compound	system	theory	result
zinc-blende silicon carbide	Rh_{Si} center, 3C polytype, charge 0, spin 1/2, about C3v symmetry, nucleus: Si with 4 C at 1.86 to 1.89 Å, 3.1 Å from the atom with the most spin, mean of 3 alike	PBEsol on HSE06 geometries	net spin on the atom (in its Voronoi cell) 0.010 electrons
sinoite (disilicon dinitride oxide)	Co_{Si} center, charge +1, spin 3, about C1 symmetry, nucleus: Si with 1 O at 1.63 Å and 3 N at 1.71 Å, 3.18 Å from the atom with the most spin	HSE06	net spin on the atom (in its Voronoi cell) 0.010 electrons; net s spin on the atom (in its PAW sphere) 0.001 electrons; net p spin on the atom (in its PAW sphere) 0.004 electrons; net d spin on the atom (in its PAW sphere) 0.006 electrons